Relaxed structures from a DFT study of Ca on Al's site next to N on O's site in Al2O3 (R-3c)

They can include metastable forms, forms that only their symmetry keeps from distorting, and reference structures, such as a clean host or a free molecule. Many lattices were held, and may come from another functional. Learned potentials proposed many of the starting structures, and made any amorphous part.

A supercell with the defect (75 Al, 1 Ca, 1 N and 113 O atoms, charge -1, net moment 1 μB), relaxed in HSE06:
190
Lattice="4.7596 10.9917 -4.3321 7.1393 -9.6178 -4.3321 -11.8989 -1.374 -4.3321" pbc="T T T"
Al 0.051 -0.013 -11.061
Al 0.048 -2.775 -10.601
Al -2.385 1.429 -10.603
Al 2.409 1.391 -10.586
O -0.921 -4.135 -9.761
O -3.257 -3.151 -9.818
O 1.696 -2.88 -9.755
O -0.432 -1.255 -9.78
O -3.475 0.265 -9.794
O -3.116 2.909 -9.757
O -3.109 5.402 -9.755
O -3.11 -5.505 -9.732
O 4.043 -1.26 -9.748
O 6.228 -0.003 -9.739
O 1.543 0.056 -9.728
O -0.731 1.26 -9.741
O 4.056 1.27 -9.749
O 1.655 2.869 -9.747
O -0.922 4.125 -9.748
Ca -2.413 -1.383 -9.135
Al -4.77 -5.514 -8.912
Al 0.004 -5.497 -8.905
Al 2.388 -1.367 -8.91
Al 7.143 -1.392 -8.912
Al 0 2.746 -8.904
Al -4.771 2.753 -8.912
Al 4.765 2.755 -8.904
Al -2.373 6.873 -8.908
Al -4.76 -8.257 -8.422
Al -2.414 -4.193 -8.449
Al 2.391 -4.128 -8.43
Al -4.781 0.033 -8.403
Al 0.023 -0.001 -8.402
Al 4.767 0.005 -8.425
Al 9.517 0.001 -8.414
Al -2.38 4.127 -8.43
Al 2.379 4.129 -8.427
Al -4.742 8.242 -8.436
O -3.828 -9.622 -7.58
O -1.647 -8.361 -7.579
O -6.416 -8.35 -7.582
O -4.043 -6.779 -7.571
O 0.734 -6.768 -7.585
O -6.232 -5.504 -7.589
O -1.45 -5.537 -7.587
O 3.306 -5.502 -7.589
O -4.065 -4.266 -7.577
O 0.762 -4.258 -7.573
O 5.483 -4.245 -7.589
O 7.844 -2.668 -7.648
O -6.419 -2.639 -7.579
O 3.118 -2.64 -7.587
O 0.963 -1.372 -7.562
O 5.675 -1.384 -7.585
O 10.435 -1.367 -7.552
O -6.437 -0.103 -7.578
O 3.13 -0.109 -7.569
O -4.039 1.519 -7.566
O 0.744 1.501 -7.577
O 5.482 1.496 -7.584
O -6.226 2.763 -7.572
O -1.454 2.761 -7.579
O 3.299 2.753 -7.58
O 8.046 2.78 -7.634
O -4.03 4.021 -7.589
O 0.73 4.015 -7.585
O 5.477 4.024 -7.592
O -6.402 5.606 -7.585
O -1.649 5.608 -7.591
O 3.104 5.612 -7.578
O -3.827 6.869 -7.586
O 0.921 6.872 -7.58
O -6.378 8.127 -7.627
O -1.648 8.129 -7.576
O -4.014 9.729 -7.589
O -3.947 -1.299 -7.473
O -1.566 -0.053 -7.48
O 7.875 -0.111 -7.548
O 10.242 1.475 -7.542
N -1.654 -2.771 -7.446
Al 9.482 -2.791 -6.759
Al -0.001 5.498 -6.75
Al -7.148 -6.853 -6.74
Al -2.386 -6.877 -6.739
Al 2.38 -6.871 -6.746
Al 0.054 -2.761 -6.709
Al 4.746 -2.767 -6.741
Al -4.756 -2.734 -6.736
Al -7.138 1.379 -6.736
Al -2.368 1.383 -6.726
Al 2.384 1.374 -6.736
Al 7.118 1.426 -6.737
Al -4.742 5.491 -6.741
Al 4.756 5.506 -6.741
Al -2.371 9.615 -6.739
Al 2.38 -9.615 -6.257
Al -4.762 -5.494 -6.262
Al -0.004 -5.502 -6.263
Al 4.756 -5.501 -6.264
Al -7.137 -1.371 -6.255
Al 2.391 -1.364 -6.257
Al 7.087 -1.409 -6.28
Al -2.37 -1.349 -6.302
Al -9.516 2.703 -6.258
Al -4.757 2.747 -6.261
Al 0.005 2.748 -6.257
Al 4.725 2.766 -6.256
Al -2.378 6.87 -6.264
Al 2.377 6.87 -6.259
Al 7.137 6.874 -6.261
O 4.029 -9.733 -5.407
O 1.647 -8.127 -5.424
O 6.403 -8.142 -5.401
O -0.924 -6.873 -5.414
O 3.835 -6.864 -5.429
O -3.106 -5.603 -5.417
O 1.649 -5.609 -5.417
O 6.403 -5.624 -5.417
O -5.491 -4.011 -5.415
O -0.713 -4.029 -5.383
O 4.014 -4.02 -5.423
O 6.174 -2.782 -5.429
O -8.061 -2.749 -5.418
O -3.31 -2.743 -5.401
O 1.473 -2.746 -5.409
O -10.24 -1.487 -5.418
O -5.518 -1.491 -5.374
O -0.711 -1.481 -5.363
O 4.031 -1.485 -5.414
O -7.87 0.112 -5.412
O -3.097 0.127 -5.39
O 1.653 0.116 -5.409
O 6.413 0.11 -5.413
O -10.448 1.344 -5.417
O -5.678 1.369 -5.415
O -0.91 1.406 -5.376
O 3.828 1.374 -5.415
O -7.859 2.624 -5.418
O -3.107 2.642 -5.413
O 1.655 2.638 -5.414
O 6.311 2.686 -5.396
O -5.482 4.228 -5.418
O -0.729 4.233 -5.421
O 4.01 4.253 -5.42
O -3.286 5.486 -5.422
O 1.453 5.489 -5.43
O 6.208 5.507 -5.418
O -0.736 6.753 -5.435
O 4.026 6.769 -5.407
O 1.653 8.357 -5.41
O 6.417 8.353 -5.425
O 3.834 9.62 -5.405
Al 4.742 -8.241 -4.573
Al -2.38 -4.112 -4.577
Al 2.376 -4.121 -4.572
Al -9.515 -0.011 -4.568
Al -4.752 -0.005 -4.576
Al -0.002 0.006 -4.566
Al 4.764 0.003 -4.57
Al -2.379 4.114 -4.575
Al 2.37 4.124 -4.574
Al 4.769 8.255 -4.573
Al 2.368 -6.854 -4.109
Al -4.759 -2.744 -4.093
Al -0.008 -2.732 -4.08
Al 4.756 -2.749 -4.095
Al -7.134 1.368 -4.093
Al -2.377 1.369 -4.087
Al 2.379 1.37 -4.092
Al -0.012 5.475 -4.114
Al 4.753 5.499 -4.094
O 3.1 -5.375 -3.254
O 3.108 -2.858 -3.254
O 0.915 4.104 -3.262
O 3.1 5.371 -3.258
O 0.92 -4.113 -3.246
O -1.654 -2.86 -3.235
O -4.03 -1.261 -3.238
O 0.734 -1.26 -3.231
O -6.213 0.001 -3.242
O -1.455 0.005 -3.228
O 3.3 -0.001 -3.249
O -4.029 1.262 -3.243
O 0.732 1.259 -3.24
O -1.653 2.857 -3.243
O 3.107 2.855 -3.248
Al -2.38 -1.371 -2.401
Al 2.383 -1.374 -2.409
Al -0.006 2.741 -2.406
Al 0.003 -0.003 -1.919
